Simulation summary

Q: What does PET-OMat-S (machine-learned potential) give for rhombohedral CoMn<sub>4</sub>Te<sub>6</sub> (space group R-3, #148)?
A: The incompressibility is 34 GPa.

Task: estimate the GGA-PBEsol result for a (100)-oriented slab of Cu<sub>3</sub>Pd (approximately 7 Å thick).
Answer: a-axis length 3.691 Å, lattice constant b 7.168 Å, average distance from each atom to its closest neighbor 2.524 Å and thickness between the outermost atoms 5.574 Å

Q: What does LDA give for tetragonal BiCu<sub>2</sub>O<sub>4</sub> (space group I4<sub>1</sub>/a, #88)?
A: The N(E) within ~0.4 eV of E<sub>F</sub> is 0.477 states/eV per atom and the largest local spin magnetic moment μ<sub>spin</sub> is 0.000 Bohr magnetons.

Q: What does r²SCAN give for orthorhombic Mo<sub>3</sub>NbTi<sub>2</sub> (space group Amm2, #38)?
A: The theoretical band-gap energy is 0.00 eV.

Task: estimate the PBEsol+DMFT result for cubic CrNaF<sub>6</sub>(001) surface (space group Fm-3m, #225) (t<sub>film</sub> = 4.1 Å).
Answer: largest local d moment surviving at long times in the paramagnet 1.089 Bohr magnetons and instantaneous d-shell moment (maximum over sites) 1.722 Bohr magnetons

Q: What does GGA-PBEsol give for tetragonal Ru<sub>5</sub>CrSi<sub>4</sub> (space group P4/mmm, #123) (remark: not the ground state; without LO-TO splitting)?
A: The ω<sub>max</sub>(Γ) is 469 cm-1.

Task: estimate the r²SCAN result for hexagonal IrBa (space group P6<sub>3</sub>/mmc, #194).
Answer: a-axis length 5.370 Å and cell parameter along the c axis 4.845 Å

Task: estimate the r²SCAN result for a silicon atom occupying an arsenic lattice site (Si<sub>As</sub>) (3-fold site) in monoclinic PtBa<sub>2</sub>As<sub>2</sub> (space group C2/m, #12) (site fraction 1/12).
Answer: a-axis length 12.16 Å, lattice constant b 4.306 Å, cell parameter along the c axis 11.66 Å, mean distance between the dopant and its 3 nearest neighbours 2.350 Å and per-atom volume change ΔV/V<sub>0</sub> -0.331 %

Task: estimate the BEEF-vdW result for a zinc atom occupying a silver lattice site (Zn<sub>Ag</sub>) in hexagonal In<sub>3</sub>Ag<sub>2</sub>Au<sub>3</sub> (space group P6<sub>3</sub>/mcm, #193) (site fraction 1/8).
Answer: N(E) within ~0.4 eV of E<sub>F</sub> 0.295 states/eV per atom

Q: What does rSCAN give for tetragonal ordered Mg<sub>0.2</sub>Cd<sub>0.8</sub>S (space group I-4m2, #119)?
A: The m<sub>e</sub>* is 0.19 mₑ.

Task: estimate the GGA-PBEsol result for orthorhombic ZrFe<sub>2</sub>SrO<sub>6</sub>(110) surface (space group Pmn2<sub>1</sub>, #31) (t<sub>film</sub> = 8.8 Å) (remark: not the ground state).
Answer: total magnetic moment per atom 0.80 Bohr magnetons per atom

Task: estimate the GGA-PBEsol result for the (0001) surface of Ti6Al2O (space group P-3m1) (13.9 Å film).
Answer: surface energy per unit area 2.39 J m-2